{"formula": "Cu4AuHf", "sg": "F-43m", "xc": "DFT-PBEsol", "average DOS within approximately ±0.2 eV of the Fermi level [states/eV per atom]": 0.526, "Voigt–Reuss–Hill shear modulus [GPa]": 78.64, "isotropic Young's modulus in the Voigt–Reuss–Hill (VRH) scheme [GPa]": 205.6, "single-crystal elastic constant C11 [GPa]": 271.4, "single-crystal elastic constant C12 [GPa]": 130.8, "single-crystal elastic constant C44 [GPa]": 84.78}
{"formula": "PdCa2O4", "sg": "Cmmm", "xc": "LDA (VWN)", "theoretical min. direct gap [eV]": 1.292}